Computed values

With r²SCAN+rVV10, we obtain for an O atom (in C5O5W; bonded to C, and to Hf of the surface; one of 2 alike) of the adsorbed product of the step W(CO)6 → W(CO)5* + CO on hydroxylated m-HfO2(-111) with terminal and bridging OH coverages of 2.3 and 2.3 nm⁻² (coverage 0.76 per nm²) (remark: the product may have lower forms) an oxygen–carbon bond length of 1.17 Å, an adsorbate–substrate bond distance d(O–Hf) of 2.57 Å and a vertical distance above the highest heavy atom of the adsorbate-free surface of 0.7 Å.
With r²SCAN+rVV10, we obtain for an O atom (bonded to C; one of 2 alike) of intact adsorbed dicobalt hexacarbonyl tert-butylacetylene on pristine C54 TiSi2(001) (coverage 0.64 per nm²) (remark: the thin slab distorts; the surface is metastable, as it has a lower form; partly dissociated, with a bond stretched by over 18%) an oxygen–carbon bond length of 1.14 Å and a vertical distance above the highest heavy atom of the adsorbate-free surface of 4.3 Å.
Calculations on a surface O atom (bonded to C and Si, and to Hf of the adsorbate; 0.8 Å below the adsorbate-free surface's top heavy atom) beside intact adsorbed HfCl4 on α-cristobalite SiO2(101) with 4.9 OCH3 per nm² (coverage 0.61 per nm²) with r²SCAN+rVV10 yield an oxygen–carbon bond length of 1.45 Å, an oxygen–silicon bond length of 1.66 Å and a substrate–adsorbate bond distance d(O–Hf) of 2.28 Å.
Calculations on an O atom (in C3NiO3; bonded to C; one of 3 alike) of the adsorbed product of the step Ni(CO)4 → Ni(CO)3* + CO* on clean Al(111) (coverage 0.91 per nm²) with r²SCAN+rVV10 (remark: the product may have lower forms) yield an oxygen–carbon bond length of 1.15 Å and a vertical distance above the highest heavy atom of the adsorbate-free surface of 3.4 Å.
With r²SCAN+rVV10, we obtain for an O atom (bonded to C and Hf, and to Ru of the surface; one of 3 alike) of intact adsorbed Hf(OiPr)4 on clean Ru(0001) (coverage 0.63 per nm²) an oxygen–carbon bond length of 1.43 Å, an oxygen–hafnium bond length of 2.12 Å, an adsorbate–substrate bond distance d(O–Ru) of 2.17 Å and a vertical distance above the highest heavy atom of the adsorbate-free surface of 2.3 Å.
Calculations on an O atom (in C2H3O2; bonded to C, and to Si of the surface) of reacted acetic acid (split into C2H3O2 (on Si) and H (on N)) on amorphous Si3N4 with 4.3 F and 4.3 NH per nm² (coverage 0.86 per nm²) with r²SCAN+rVV10 (remark: one small patch, and a learned potential made the glass; the surface is metastable, as it has a lower form; other products may be lower) yield an oxygen–carbon bond length of 1.30 Å, an adsorbate–substrate bond distance d(O–Si) of 1.80 Å and a vertical distance above the highest heavy atom of the adsorbate-free surface of 0.0 Å.
With r²SCAN+rVV10, we obtain for an O atom (in a molecule with no bond to the surface; bonded to C; accepting 2 H bonds from O) of intact adsorbed tBuCOOH on hydroxylated alpha-phase Al2O3 (0001) with 15.3 × 10¹⁴ bridging OH groups per cm² (coverage 0.73 per nm²) an oxygen–carbon bond length of 1.23 Å, a minimum H-to-acceptor distance in H-bonds accepted from oxygen donors of 1.84 Å and a vertical distance above the highest heavy atom of the adsorbate-free surface of 2.6 Å.
With r²SCAN+rVV10, we obtain for an O atom (in CO; bonded to C) of reacted Mo(CO)6 (split into C5MoO5 (on Ni) and CO (on Ni)) on clean Ni(111) (coverage 1.20 per nm²) (remark: other products may be lower) an oxygen–carbon bond length of 1.18 Å and a vertical distance above the highest heavy atom of the adsorbate-free surface of 2.5 Å.
With r²SCAN+rVV10, we obtain for an O atom (bonded to C, and to Ga of the surface) of intact adsorbed CoCp(CO)2 on clean GaN(10-10) (coverage 1.01 per nm²) an oxygen–carbon bond length of 1.26 Å, an adsorbate–substrate bond distance d(O–Ga) of 2.15 Å and a vertical distance above the highest heavy atom of the adsorbate-free surface of 1.5 Å.
With r²SCAN+rVV10, we obtain for an O atom (in CO2; bonded to C; accepting an H bond from N) of reacted CO2 (turned into CH2NO2 (with NH2 from the slab, on Al)) on AlN(0001), with NH2 on three in four of the top Al atoms and NH3 on the rest (coverage 1.00 per nm²) (remark: the slab has an unscreened polarization field; other products may be lower) an oxygen–carbon bond length of 1.23 Å, a r(H···A) as hydrogen-bond acceptor from N–H of 1.85 Å and a vertical distance above the highest heavy atom of the adsorbate-free surface of 1.8 Å.
With r²SCAN+rVV10, we obtain for an O atom (in C2H3O2; bonded to C, and to Zn of the surface; one of 2 alike) of reacted acetic acid (split into C2H3O2 (on Zn) and H (on F)) on fluorinated wurtzite ZnO(0001), with 5.6 bridging F per nm² (coverage 0.92 per nm²) (remark: the slab has an unscreened polarization field; other products may be lower) an oxygen–carbon bond length of 1.29 Å, an adsorbate–substrate bond distance d(O–Zn) of 2.11 Å and a vertical distance above the highest heavy atom of the adsorbate-free surface of 0.4 Å.